Calculated properties

According to DFT (PBEsol), Ge4Bi3SbSe10 in Pm has a Ge2Sb2Se5–Ge2Bi2Se5 mixing energy (Cm endmembers as reference) of 1.525 meV/atom.